First-principles data

compound & space group & method & remark & fraction of the Fermi surface area on open sheets [%] & closed hole pocket share of the Fermi surface area [%] \\
\hline
Ni3Sn4 & C2/m & DFT-r2SCAN & not checked against measurements & 90 & 10 \\